First-principles data

crystal & symmetry & case & functional & result \\
\hline
InScS₃ & - & 2D slab & DFT-PBEsol & electron affinity 4.7 eV \\
Al₄CaBaSe₄Te₄ & C222 & - & DFT-HSE06 & calculated band gap 2.9 eV \\